{"compound": "Co2NiGa3", "space_group": "P-3m1", "method": "r2SCAN", "formation energy from the elements [eV atom⁻¹]": -0.2}
{"compound": "Nb2AuN", "space_group": "Cmcm", "method": "PBEsol", "shear modulus [GPa]": 84, "elastic modulus [GPa]": 226}